Calculated properties

Bi3EuO4Br4 (P4mm)
functional: r²SCAN+rVV10
nearest neighbours (Bi–O): 2.30 Å
nearest neighbours (Eu–O): 2.31 Å
nearest neighbours (Bi–Br): 3.16 Å
nearest neighbours (Eu–Br): 3.16 Å

Li3CaZn8 (P3m1)
functional: r2SCAN
nearest neighbours (Zn–Zn): 2.54 Å
nearest neighbours (Li–Zn): 2.94 Å
nearest neighbours (Ca–Zn): 3.04 Å

Sr2ZnHfS5 (Cmc21)
functional: r2SCAN
mean electron effective mass: 0.54 m_e

NaYN4H8 (Cc)
functional: r2SCAN
volume: 9.6 Å³/atom

SnTe3 (Cmcm)
functional: r²SCAN+rVV10
interband ε2 (3 eV): 11
interband ε2 (5 eV): 2.8

CsSbO2 (C2/c)
functional: r2SCAN
r2SCAN gap without the coupling: 2.76 eV

Pb3CaI2Br6 (C2/m)
functional: r²SCAN+rVV10
electrons per atom (filled shells, Pb 6s): 2.0
band centre from the valence band top (filled shells, Pb 6s): -6.68 eV
electrons per atom (filled shells, Pb 6p): 1.4
electrons per atom (filled shells, I 5p): 5.3
band centre from the valence band top (filled shells, I 5p): -1.24 eV
electrons per atom (filled shells, Br 4p): 5.5

CrPtTe4 (P2/m)
functional: r²SCAN+rVV10
elastic constant (C44): 27.4 GPa
elastic constant (C55): 20.0 GPa
elastic constant (C66): 16.3 GPa
elastic constant (C15): 0.7 GPa
elastic constant (C25): 10.7 GPa
elastic constant (C35): -8.7 GPa

Pd9Mn2As (P4/mmm)
functional: r2SCAN
volume: 14.9 Å³/atom

Ga2Co3La (P6/mmm)
functional: r2SCAN
largest spin moment within a sphere: 1.44 μB

PrV2O9I (Pbcm)
functional: r2SCAN
nearest neighbours (V–O): 1.64 Å
nearest neighbours (I–O): 1.79 Å
nearest neighbours (Pr–O): 2.42 Å

MnMgPbCl6 (P-31c)
functional: HSE06
calculated least direct gap: 4.71 eV
calculated band gap with spin-orbit coupling: 3.77 eV

AlPt2Sr (Pnma)
functional: r2SCAN
interband ε2 (3 eV): 11
interband ε2 (5 eV): 5.1

Al3YCaO7 (P2_1)
functional: r2SCAN
electrons per atom (filled shells, Y 4d): 1.1
band centre from the valence band top (filled shells, Y 4d): -2.15 eV
electrons per atom (filled shells, Al 3p): 0.7
band centre from the valence band top (filled shells, Al 3p): -2.92 eV
electrons per atom (filled shells, O 2p): 5.2
band centre from the valence band top (filled shells, O 2p): -1.84 eV

Al4Au3Sr2Si (P-4m2)
functional: r2SCAN
permittivity at 633 nm (ε1): -6.8
permittivity at 633 nm (ε2): 15

Al2AgPtTi2 (P-6m2)
functional: r2SCAN
plasma frequency: 3.64 eV
rms Fermi velocity: 4.29 ×10⁵ m/s
resistivity times mean free path: 17.1 ×10⁻¹⁶ Ω m²
lowest plasma frequency: 3.04 eV
highest plasma frequency: 4.60 eV
resistivity times mean free path along best axis: 11.4 ×10⁻¹⁶ Ω m²

FeGdBa2O6 (Fm-3m)
functional: r²SCAN+U
quadrupole coupling size (Gd): 9.83 MHz
highest NQR line (Gd): 4.92 MHz
field gradient Vzz (Fe): -0.33 ×10²¹ V/m²
field gradient's asymmetry (Fe): 0.00
field gradient Vzz (O): 9.83 ×10²¹ V/m²
field gradient's asymmetry (O): 0.01

Ga2Ca3Si3O12 (Ia-3d)
functional: HSE06
calculated band gap: 6.44 eV

AlAg2Ba8 (Cm)
functional: r2SCAN
states at the Fermi level per eV per atom of its element (Ba 5d): 0.88
states at the Fermi level per eV per atom of its element (Ag 4d): 0.022
states at the Fermi level per eV per atom of its element (Al 3p): 0.89

AcN2O6Br (C2/c)
functional: r²SCAN shifted to the HSE06 gap
onset of direct absorption at 1 per μm: 4.40 eV
calculated onset above band gap: 0.04 eV
onset of direct absorption at 10 per μm: 4.60 eV
direct absorption at 589 nm: 0.00 per μm
efficiency of an ideal solar cell 0.5 μm thick by direct absorption: 0.0 %

Zn2Au8Mg (C2/m)
functional: r2SCAN
mean Bader charge (Mg): 1.66 e
mean Bader charge (Au): -0.38 e
mean Bader charge (Zn): 0.67 e

Ir5FeW4 (P4/mmm)
functional: r2SCAN
plasma frequency: 5.19 eV
rms Fermi velocity: 5.95 ×10⁵ m/s
resistivity times mean free path: 12.0 ×10⁻¹⁶ Ω m²
lowest plasma frequency: 3.56 eV
highest plasma frequency: 5.83 eV
resistivity times mean free path along best axis: 9.84 ×10⁻¹⁶ Ω m²

ZnIrY2C (P4/mmm)
functional: r2SCAN
nearest neighbours (Ir–C): 1.92 Å
nearest neighbours (Y–C): 2.49 Å
nearest neighbours (Y–Zn): 3.15 Å

Sc3ZnAl3Ge2 (P-62m)
functional: r2SCAN
mean Bader basin volume (Sc): 11.8 Å³
mean Bader basin volume (Zn): 23.8 Å³
mean Bader basin volume (Al): 13.1 Å³
mean Bader basin volume (Ge): 29.7 Å³